First-principles data

Within hybrid DFT (HSE06), a v(Y)-F(O) pair in cubic Y2O3 (charge -1, spin 1/2, on the Y site with 6 O at a mean 2.28 Å, about C1 symmetry, nucleus: Y with 6 O at 2.23 to 2.32 Å, 2.3 Å from the atom with the most spin) (remark: this charge is never the stable one; the isotropic part lacks core polarization) is found to have an yttrium-89 principal hyperfine coupling closest to zero of 5.65 MHz, an intermediate-magnitude principal component of A(⁸⁹Y) of 6.84 MHz and a ⁸⁹Y hyperfine A-tensor eigenvalue of largest magnitude of 7.13 MHz.
Y on Al's site next to interstitial H in wurtzite AlN (P63mc) (charge 0, spin 1/2, about Cs symmetry, nucleus: Y with 1 H at 2.15 Å and 5 N at 2.16 to 2.90 Å, part of the defect, 2.15 Å from the atom with the most spin) was studied in hybrid DFT (HSE06) (remark: this charge is never the stable one; the isotropic part lacks core polarization), where its yttrium-89 principal hyperfine coupling closest to zero equals -7.23 MHz, its intermediate-magnitude principal component of A(⁸⁹Y) equals 11.6 MHz and its ⁸⁹Y hyperfine A-tensor eigenvalue of largest magnitude equals 11.7 MHz.
An Y(Zr)-Al(Si) pair in zircon-type ZrSiO4 (charge -1, spin 1/2, about Cs symmetry, nucleus: Y with 8 O at 2.18 to 2.41 Å, part of the defect, 2.3 Å from the atom with the most spin) was studied in hybrid DFT (HSE06) (remark: the isotropic part lacks core polarization), where its yttrium-89 principal hyperfine coupling closest to zero equals 4.21 MHz, its intermediate-magnitude principal component of A(⁸⁹Y) equals 4.39 MHz and its ⁸⁹Y hyperfine A-tensor eigenvalue of largest magnitude equals 4.95 MHz.